We ran PBEsol on AlNbO4 (space group Cmmm) and found that its harmonic mean of the directional hole effective masses is 1.647 mₑ, its G_H is 118.5 GPa, its E_Hill is 301.6 GPa, its Hill-averaged Poisson ratio is 0.273 and its longitudinal wave velocity of the polycrystalline aggregate is 8.771 km s⁻¹. We ran mTASK on Pb1 Pt1 S6 Zr1 (space group P3m1) and found that its harmonic mean of the directional hole effective masses is 2.117 mₑ. When Al4 As1 Sb3 (space group I-42m) is calculated with LDA, the harmonic mean of the directional hole effective masses is 0.196 mₑ and the maximum phonon frequency at Γ (simulation cell) is 357.1 cm⁻¹. We ran MGGAC on Ag1 Cl2 Li1 (space group P-4m2) and found that its harmonic mean of the directional hole effective masses is 2.009 mₑ. When Cl1 Cs3 I2 (space group P-3m1) is calculated with r2SCAN (remark: doubtful), the harmonic mean of the directional hole effective masses is 1.883 mₑ. We ran mBEEF on Be1 Mg2 Se4 Zn1 (space group I-42m) and found that its harmonic mean of the directional hole effective masses is 0.529 mₑ. We ran r2SCAN+rVV10 on Ca1 Ga1 In1 S4 (space group P4/nbm) and found that its harmonic mean of the directional hole effective masses is 0.802 mₑ. When Cd5S2Te3 (space group I-4m2) is calculated with LDA, the harmonic mean of the directional hole effective masses is 0.146 mₑ. When Cl6 Cs1 Sn1 Tl1 (space group P312) is calculated with PBEsol (remark: doubtful), the harmonic mean of the directional hole effective masses is 8.442 mₑ. We ran TASK on Al2 Se1 Te3 Zn1 (space group P1) (remark: doubtful) and found that its harmonic mean of the directional hole effective masses is 0.440 mₑ. We ran r2SCAN on LiRuCl6 (space group P-1) (remark: doubtful) and found that its harmonic mean of the directional hole effective masses is 1.538 mₑ. When Cd1 S2 Se1 Te1 Zn3 (space group Pmm2) is calculated with r2SCAN (remark: doubtful), the harmonic mean of the directional hole effective masses is 0.319 mₑ. We ran PBEsol on B4 Ga2 N3 P3 (space group C222) (remark: doubtful: the gap is so narrow that the bands may be inverted) and found that its harmonic mean of the directional hole effective masses is 0.445 mₑ. When S2 Se1 Te1 Zn4 (space group R3m) is calculated with r2SCAN, the harmonic mean of the directional hole effective masses is 0.309 mₑ. We ran LDA on Al3 As2 Ga1 Sb2 (space group Pmm2) and found that its harmonic mean of the directional hole effective masses is 0.160 mₑ and its GaAl3As4–GaAl3Sb4 mixing energy (Pmm2 endmembers as reference) is 33.34 meV/atom. When Mg2 O4 Zr1 (space group Pbam) is calculated with PBEsol, the harmonic mean of the directional hole effective masses is 0.894 mₑ, the G_H is 77.49 GPa, the E_Hill is 196.5 GPa, the Hill-averaged Poisson ratio is 0.268 and the longitudinal wave velocity of the polycrystalline aggregate is 7.593 km s⁻¹. We ran LDA on Ag2 Br4 Ga1 I4 In1 (space group P1) (remark: doubtful) and found that its harmonic mean of the directional hole effective masses is 1.094 mₑ. When Cs2 Hg1 Pb1 Se4 (space group I-4) is calculated with PBEsol, the harmonic mean of the directional hole effective masses is 0.458 mₑ. When Mg1 P2 Pb1 (space group I-42d) is calculated with GAM, the harmonic mean of the directional hole effective masses is 0.245 mₑ, the G_H is 26.97 GPa, the E_Hill is 68.10 GPa, the elastic stiffness coefficient c11 is 70.68 GPa and the elastic stiffness coefficient c12 is 35.99 GPa. We ran LDA+SOC on At1 H4 N1 (space group Imm2) and found that its harmonic mean of the directional hole effective masses is 0.610 mₑ. We ran r2SCAN on NaAg4Br5 (space group I4/mmm) and found that its harmonic mean of the directional hole effective masses is 0.727 mₑ. We ran LDA on As1 Au1 Ba2 (space group R-3m) (remark: doubtful) and found that its harmonic mean of the directional hole effective masses is 0.774 mₑ. We ran r2SCAN on Al2 Ga1 N5 Tl2 (space group I-4m2) (remark: doubtful: the gap is so narrow that the bands may be inverted) and found that its harmonic mean of the directional hole effective masses is 0.120 mₑ. We ran GLLB-SC on S4 Si1 Sn1 (space group I-4) and found that its harmonic mean of the directional hole effective masses is 0.968 mₑ.